When Sr2AlGa3S4Se4 (Pm) is calculated with PBEsol+D3(BJ) (remark: doubtful: it includes the strain energy of another functional's geometry), the formation energy referenced to the Cccm phases of SrGa2S2Se2 and SrAl2S2Se2 is 0.389 meV/atom.